Computed values

With r²SCAN molecular dynamics, we obtain for one impact of a neutral 25 eV Ar atom on (101) surface of α-cristobalite (SiO2) with 4.9 F nm⁻² (straight down the normal, aimed 0.67 Å off the F atom sitting 0.9 Å above the top and 1.21 Å off the Si atom sitting 0.6 Å below the top, slab at 0 K) (remark: one trajectory, not a mean) a greatest recoil energy of any of the slab's F atoms of 4.51 eV.
With LAK on r²SCAN geometries, we obtain for an O atom (bonded to 1 In, 1 Ga and 1 Zn; 2.98 Å from the defect) at an O vacancy holding one H (charge -1; as H on metal; the missing O was bonded to 1 In, 1 Ga and 1 Zn; nearest metals Ga at 1.5 Å, In at 1.8 Å, Zn at 2.3 Å, In at 3.4 Å and Ga at 3.6 Å) in amorphous InGaZnO_x (In/Ga/Zn molar ratio 1/4/1) (remark: such values missed their lab check; a learned potential made the glass; metals trap two of the electrons, and in HSE06 such forms are almost never as stable as charge +1) a quadrupole coupling C_Q of ¹⁷O of 4.43 MHz.
With PBEsol on r²SCAN geometries, we obtain for vacancy-assisted Pd migration in Ti2AlN (space group P63/mmc) (substitutional on the Al site, paired with V_Al) (remark: the same calculation in r2SCAN missed its lab check; diffusion in real samples may be far faster) an activation energy of diffusion with equilibrium vacancies (against bulk Al) of 4.04 eV.
With HSEsol, we obtain for the vacancy–In complex (VZn–InZn) in ZnO (ground-state structure at each charge state q) (remark: not checked against measurements) a relaxation volume (charge +1, Fermi level at the valence band top) of 9.6 Å³, a relaxation volume (charge +1, Fermi level at the conduction band bottom) of 11.9 Å³, a slope of the formation energy with tensile biaxial strain in the (001) plane (charge +1, Fermi level at the valence band top) of -165 meV/%, a slope of the formation energy with tensile strain under uniaxial stress along [100] (charge +1, Fermi level at the valence band top, minimum over orientations) of -48 meV/% and a slope of the formation energy with tensile strain under uniaxial stress along [100] (charge +1, Fermi level at the valence band top, maximum over orientations) of -44 meV/%.
Calculations on thermal ALD of Mo on Mo(111) from MoCp(CO)2(NO), then NH3 (doses: 10 Pa for 2 s then 100 Pa for 10 s, with 5 s purges) with a mean-field microkinetic model on optB88-vdW//rev-vdW-DF2 (worse than guessing on published processes) (remark: this model missed its lab check; the precursor already loosens a ligand as it lands; the model has no sink for the precursor's carbon, so any that stays limits growth; saturation is unsure, as dense layers rebuild the surface; no growth of Mo, with solid C favoured; that may be false, as this functional puts deposition too far uphill) yield a net Mo growth per cycle (100 °C) of 0.00 atoms/nm² and a net Mo growth per cycle (200 °C) of 0.00 atoms/nm².
Calculations on an ordered monolayer of the alkyne C12H5F17 (R-C≡CH → RCC* + ½ H2, R = 1H,1H,2H,2H-perfluorodecyl) on unmodified TiN (100) surface (molecules packed at 3.74 per nm², 2 to a cell) with BEEF-vdW on rev-vdW-DF2 geometries (remark: this kind of calculation missed its lab check; such changes were mostly too negative) yield a change in work function on coating of 2.63 eV.
Calculations on a Sb atom occupying a N lattice site (SbN) in AlN (μ_tot(q = +5) = 1 μB, μ_tot(q = +4) = 0 μB, q = +4 in a metastable atomic configuration) with DFT-HSE06 (remark: one charge is never the lowest (negative U); the spin is unsure; an unsure charge correction) yield a transition level above valence band (+5/+4) of 0.87 eV and a transition level below conduction band (+5/+4) of 4.72 eV.
Calculations on the aqueous conversion of [Ti(C6H4O2)(OH)(H2O)4]⁺ (pentagonal bipyramidal, singlet, ligand bound by 2 phenolic O) to [Ti(C6H5O2)(OH)2(H2O)3]⁺ (octahedral, singlet, ligand bound by 1 phenolic O, protonated at phenolic O) (balanced by liquid water; ligand, in any protonation state: catecholate) with r²SCAN-D4/SMD//B3LYP-D4 with no outer waters (remark: not checked against measurements) yield a standard Gibbs energy change at 25 °C of -2.6 kJ/mol.
With PBE0-D3(BJ) on r²SCAN+rVV10 geometries, we obtain for the reaction B-N + CH3OH → B-OCH3 + H-N of one molecule with one B-N bond in amorphous SiBCN with 8% H (modelled as Si28B24N54C8H10) (at one 1.45 Å bond picked for a low transition state, with the attacked B bonded to 3 N, and the leaving N to 1 H and 2 B at angles of 104° and 118° to the bond) (remark: barely checked against measurements; the glass is a bond-switching model; this glass's gap and easiest reactions may be those of defects; probably about 0.2 eV too low, to judge by coupled cluster on molecules; next to no barrier is left with zero-point energy; the attacked bond doesn't fully break) an activation barrier (from the molecule's lowest state beside the bond) of 0.01 eV.
Calculations on the Ta–Al complex (TaHf–AlHf) in HfZrO4 (space group Pc) (polar orthorhombic phase, Hf and Zr in alternate (001) planes, charge +1, spin 1/2, about C1 symmetry, nucleus: Zr with 7 O at 2.01 to 2.37 Å, 2.37 Å from the atom with the most spin) with DFT-HSE06 (remark: the isotropic part lacks core polarization) yield an axial ⁹¹Zr hyperfine coupling b (A∥ = a + 2b) of -0.47 MHz.
With ωB97M-V/SMD//B3LYP-D4, we obtain for the oxidation of the Si-Si bond in the silicon cluster model Si(SiH3)2F-SiH3 by H2SO5 in aqueous solution (nonconcerted oxidation, 3 additional explicit H₂O, 1 M preformed etchant complex) (remark: this method missed its lab check; the vibrations don't confirm a saddle) a Gibbs energy of the first transition state relative to the separated reactants (Si-O forms and H transfer, 25 °C) of 84.6 kJ/mol.
With DD-RSH-CAM, we obtain for a Ba atom occupying a Ge lattice site (BaGe) in rutile GeO2 (space group P42/mnm) a distance from the Ba atom to its nearest neighbour, O (charge -2) of 2.25 Å and a displacement of the Ba atom from the lattice site (charge -2) of 0.37 Å.
With DFT-r2SCAN, we obtain for vacancy-assisted Sn migration in VN (space group P-6m2) (on the V sublattice, in a pair with one V vacancy) (remark: not checked against measurements; a structure wasn't relaxed in its final electronic state) a solute-vacancy binding energy (positive if they attract) of 0.65 eV.
With BEEF-vdW on rescaled rev-vdW-DF2 geometries, we obtain for H diffusion into the Si-terminated hexagonal MoSi2(10-11) surface (H coverage 9.8 nm⁻² (7 per cell), least strongly bound atom, lowest-energy adsorption site → lowest-energy subsurface site (depth ≤ 2.15 Å), others stay on the surface) (remark: not checked against measurements) an overall barrier (without zero-point energy) of 1.30 eV.
With optB88-vdW on rev-vdW-DF2 geometries, we obtain for an ordered monolayer of the thiol C12H26S (R-SH → RS* + ½ H2, R = dodecyl) on bare (10-10)-oriented ruthenium surface (remark: not checked against measurements; a small difference, which magnifies errors) a reaction energy per added molecule (on going from 3.49 to 4.36 per nm², negative if favourable) of -4.2 eV.
With r²SCAN+rVV10, we obtain for the reaction H(surface) + HBr(g) → Br(surface) + H2(g) on diamond(100)-(2×1), with one H on each dimer atom, after replacing 15.8 H per nm² by Br (in-plane supercell area: 1.01 nm2) (remark: this method missed its lab check on metals; a rebuilt layer, which a real surface needn't reach) a mean reaction energy (from zero up to this coverage) of 2.11 eV and a mean reaction energy (from 11.9 per nm² up to this coverage) of 3.16 eV.
With optB88-vdW//rev-vdW-DF2, we obtain for the reaction WO2Cl2(g) + 3/8 (CH3)2NNH2(g) → W(s) + 3/4 CO2(g) + 3/8 N2(g) + 2 HCl(g) + 1/2 H2O(g) (remark: this method missed its lab check, putting depositions too far uphill) an electronic reaction energy of 1.87 eV, a reaction free energy with each gas at 1 bar (200 °C) of 0.27 eV, a reaction free energy with each gas at 1 bar (300 °C) of -0.02 eV and a reaction free energy with each gas at 1 bar (400 °C) of -0.31 eV.
Calculations on the reaction O-H* + ZnEt2 → O-ZnEt* + C2H6 (first ligand exchange) on hydroxylated monoclinic ZrO2(-111) with 2.3 singly coordinated (terminal) OH, 2.3 bridging OH and 2.3 H2O per nm² (1.33 nm² simulation cell) with transition-state theory on r²SCAN+rVV10 (remark: this method missed its lab check on barriers; other bonds change too) yield a log10 of the rate constant of crossing the barrier in s⁻¹ (from the adsorbed state, 100 °C) of 7.5, a log10 of the rate constant of crossing the barrier in s⁻¹ (from the adsorbed state, 200 °C) of 8.7, a log10 of the rate constant of crossing the barrier in s⁻¹ (from the adsorbed state, 300 °C) of 9.5 and a log10 of the rate constant of crossing the barrier in s⁻¹ (from the adsorbed state, 400 °C) of 10.1.
Calculations on the reaction SiH3CH3* → SiH2CH3* + H* on Ni/Si-terminated NiSi(111) precovered with 1.9 Me-amd per nm² (1.54 nm² cell, Me-amd: N,N'-dimethylacetamidinate) with harmonic transition-state theory on rev-vdW-DF2 (remark: this method missed its lab check on clean surfaces' barriers; the search may have missed a lower arrangement of the layer) yield a log10 of the forward rate constant in s⁻¹ (200 °C) of 7.5, a log10 of the forward rate constant in s⁻¹ (300 °C) of 8.2, a log10 of the forward rate constant in s⁻¹ (400 °C) of 8.7 and a log10 of the reaction probability per collision from the gas (300 °C, if the layer doesn't block it) of -3.8.
Calculations on aqueous [Y(C2O4)2(H2O)4]⁻ (dodecahedral, singlet, ligand bound by 4 carboxyl O; ligand, in any protonation state: oxalate) with B3LYP-D4/C-PCM with 12 explicit outer waters yield a mean bond length from Y to the ligand's carboxyl O of 2.366 Å, a mean bond length from Y to water of 2.438 Å, a number of hydrogen bonds donated to the outer waters of 8 and a number of hydrogen bonds accepted from the outer waters of 11.
Calculations on Rh(C2H4)2Cp adsorbed on Rh(211) precovered with 7.9 O per nm² (1.78 nm² cell) with optB88-vdW//rev-vdW-DF2 (remark: the same calculation in rev-vdW-DF2 missed its lab check on clean surfaces) yield a formation energy (against Rh(C2H4)2Cp(g)) of -1.06 eV and a change in adsorption energy from the clean surface (positive if weaker) of 1.85 eV.
With LC-ωPBE-D3(BJ)/SMD//B3LYP-D4, we obtain for the aqueous cleavage of the Si-O bond of Si(OH)3-OC(O)CH3 (a cluster model of deposited SiO2) by water (3 additional explicit water molecules, pure water, associative mechanism) (remark: this method missed its lab check; rough, as its top isn't a saddle) a Gibbs energy barrier at 25 °C (largest rise from the reactants or any minimum reached first) of 43.5 kJ/mol and a log10 of the Eyring rate per bond in s⁻¹ (25 °C, in pure water) of 5.2.
With TASK, we obtain for C on Si's site with added H near the interface of nitrided SiO2 on 4H-SiC(11-20) (distance 0.9 Å from interface 1 into 4H-SiC) (remark: one site in one model; the passivant doesn't stay bonded at the defect; the same calculation in HSE06 missed its lab check) a transition level above valence band of 4H-SiC (+1/0) of 1.94 eV and a transition level above valence band of 4H-SiC (0/-1) of 1.96 eV.
With DFT-r2SCAN, we obtain for vanadium interstitial migration in rhombohedral perovskite LaAlO3 (path: the lowest for long-range travel along one line, charge +2) (remark: rough, as the host's stress is far from linear; a rival form or path lies close; not checked against measurements) a migration volume (positive if pressure raises the barrier) of 2.2 Å³.